First-principles data

tetragonal Mn$_{4}$Al$_{6}$WO$_{16}$ (I$\bar{4}$) by PBE+U => magnetic moment per atom 0.00 Bohr magnetons per atom
monoclinic Si$_{8}$C$_{7}$Ge (Pm), +1% isotropic strain within the (100) plane by PBE => mean atomic volume 11.7 A^3/atom
monoclinic In$_{3}$Pb$_{2}$ (C2/m) by MACE-MPA-0 (machine-learned potential) (remark: doubtful; without LO-TO splitting) => highest phonon wavenumber at q = 0 (without LO–TO splitting) 82 cm-1
trigonal ordered ZnS$_{0.5}$Te$_{0.5}$ (P3m1), shear strain of +1.12% between the [1$\bar{1}$00] and [11$\bar{2}$0] directions by PBE => average nearest-neighbor distance ⟨d$_{NN}$⟩ 2.456 Å, shortest center-to-vertex distance in the Zn coordination polyhedron 2.346 Å, d$_{max}$ from Zn to its first coordination shell 2.660 Å
tetragonal HfMoO$_{4}$ (P4/mmm) by vdW-DF-cx (remark: not the ground state) => maximum local spin moment 1.682 μB
monoclinic ScInAlN$_{3}$ (C2/c) by PBE => hole effective mass m$_{h}$* harmonically averaged over directions 0.553 mₑ, energy relative to the Imm2 ordering 1.428 meV atom⁻¹
InGaSSe, two-dimensional structure by PBE (remark: doubtful) => ionization potential 6.03 eV
trigonal Pb$_{3}$Se$_{2}$Te (P$\bar{3}$m1), +1.5% isotropic strain within the (0001) plane by PBEsol (remark: without LO-TO splitting) => highest phonon wavenumber at q = 0 (without LO–TO splitting) 138 cm-1
clinoenstatite-type MgGeO$_{3}$ by PBE => d$_{max}$ from O to its first coordination shell 1.834 Å
TaMo (Cmmm) by r2SCAN => average DOS within approximately ±0.2 eV of the Fermi level 0.688 states/eV per atom, ⟨v$_{F}$⟩ 6.802 10⁵ m/s
orthorhombic NbW$_{2}$MoS$_{8}$ (Pmm2) by PBE+D3(BJ) => mean atomic volume 17.6 A^3/atom
tetragonal Fe$_{2}$PtNi$_{9}$ (P4/mmm), uniaxial strain ε = +1% along [100] by PET-OMat-S (machine-learned potential) => mean atomic volume 11.4 A^3/atom